formula, symmetry, case, method, remark, isotropic ¹⁷O hyperfine coupling a [MHz], axial ¹⁷O hyperfine coupling b (A∥ = a + 2b) [MHz]
monoclinic HfO2, P21/c, "W on Hf's site, charge -1, spin 3/2, about C1 symmetry, nucleus: O with 3 Hf at 2.12 to 2.26 Å and 1 W at 2.22 Å, 2.22 Å from the atom with the most spin", r²SCAN on HSE06 geometries, in a test radical the isotropic part was over 25% off the all-electron value, -5.71, 1.39